r2SCAN+rVV10 gives KAgZrTeSe2 in P21/m an electronic density of states N(E$_{F}$) with SO coupling of 0.03 per eV per atom. r2SCAN predicts that MoIrGa in I4mm has an ε$_{2}$ at 3 eV excluding the intraband (Drude) term of 26 and an ε$_{2}$ at 5 eV excluding the intraband (Drude) term of 12. HSE06 predicts that cubic Fr$_{2}$NaCuF$_{6}$ (francium sodium copper fluoride) in Fm$\bar{3}$m has a computed bandgap of 3.73 eV. r2SCAN+rVV10 gives triclinic C$_{28}$H$_{10}$F$_{10}$ in P$\bar{1}$ a nearest-neighbour bond length d(C–H) of 1.08 Å, a nearest-neighbour spacing d(C–C) of 1.21 Å and a nearest-neighbour bond length d(C–F) of 1.33 Å. r2SCAN+rVV10 predicts that orthorhombic K$_{2}$CaZnAs$_{2}$ (potassium calcium zinc arsenide) in Ibam has a mean Bader basin volume V$_{Bader}$ of K of 24.0 Å^3, a mean Bader basin volume V$_{Bader}$ of Ca of 15.1 Å^3, a mean Bader basin volume V$_{Bader}$ of Zn of 16.8 Å^3 and a mean Bader basin volume V$_{Bader}$ of As of 44.1 Å^3. r2SCAN+U predicts that rhombohedral NiCr$_{2}$GeO$_{6}$ in R3 has an electron density-of-states effective mass of 3.6 mₑ, an effective density of states for electrons at T = 300 K of 1.7e+20 per cm³, an energy offset of the next same-spin conduction band of 0.33 eV, a spin splitting between the conduction band edges of 0.78 eV, a hole effective mass m$_{p}$* of 5.6 mₑ and a m*$_{DOS}$,h of 15 mₑ. HSE06 gives cubic K$_{2}$LuIrO$_{6}$ (potassium lutetium iridium oxide) in Fm$\bar{3}$m a max abs(m) in Ir atomic spheres of 0.79 Bohr magnetons. r2SCAN+rVV10 shifted to the HSE06 gap predicts that trigonal ordered Cs$_{0.5}$Na$_{0.5}$AgPo in P$\bar{3}$m1 has a refractive index extrapolated to infinite wavelength of 3.00, an electronic contribution to the dielectric constant of 9.02, a n at 589 nm of 2.90, a long-wavelength birefringence of 0.479, a birefringence at 589 nm of 0.039 and a direct-transition absorption onset at α = 1 × 10⁴ cm⁻¹ of 0.67 eV. r2SCAN predicts that orthorhombic PuTcB$_{4}$ (plutonium technetium boride) in Pbam has a nearest-neighbour spacing d(B–B) of 1.73 Å, a nearest-neighbour bond length d(Tc–B) of 2.30 Å and a nearest-neighbour bond length d(Pu–B) of 2.67 Å. r2SCAN shifted to the HSE06 gap predicts that monoclinic Na$_{4}$OsN$_{3}$ (sodium osmium nitride) in Cc has a computed offset of the absorption onset above the band gap of 0.05 eV, a direct-transition absorption onset at α = 10 × 10⁴ cm⁻¹ of 1.81 eV, a linear absorption coefficient (direct transitions, 589 nm) of 2.1 per μm and an ideal PCE at 0.5 μm absorber thickness (direct transitions only) of 20.0 %. r2SCAN+U predicts that KIn2CrF6 in Pnnm has an effective mass of electrons of 1.30 mₑ. r2SCAN + SOC predicts that monoclinic CoNi$_{5}$Rh$_{4}$ intermetallic in C2/m has an anisotropy constant K of 1.19 MJ/m³, a magnetocrystalline anisotropy energy of 0.15 meV per magnetic atom, a magnetic anisotropy field H$_{K}$ of 3.1 T, a κ (magnetic hardness) of 1.27, an upper bound on (BH)_max of 183 kJ/m³ and a spin magnetization μ₀M of 0.96 T. r2SCAN+U+rVV10 gives monoclinic CoMn$_{2}$O$_{6}$ (cobalt manganese oxide) in C2/m a K$_{0}$ of 79 GPa. r2SCAN gives tetragonal ZrTi$_{2}$Ga$_{2}$ intermetallic in P4/mbm an unsigned quadrupole coupling constant (QCC) of Ti of 18.5 MHz, a position of the highest-frequency peak in the titanium NQR spectrum of 3.93 MHz, an electric field gradient (EFG) V$_{zz}$ at gallium nuclei of 6.39 ×10²¹ V/m², a gallium electric field gradient (EFG) asymmetry parameter of 0.47, an unsigned quadrupole coupling constant (QCC) of Ga of 26.4 MHz and a position of the highest-frequency peak in the gallium NQR spectrum of 13.7 MHz. r2SCAN gives monoclinic Hf$_{2}$TiN$_{2}$ (hafnium titanium nitride) in C2/m a lightness (L*) of 76, a CIELAB a* of 1, a CIELAB yellow-blue coordinate b* of 2 and a CIELAB chroma C* of 2. r2SCAN predicts that Sr4PtAg3 in Pmm2 has an electronic density of states N(E$_{F}$) with SO coupling of 0.50 per eV per atom.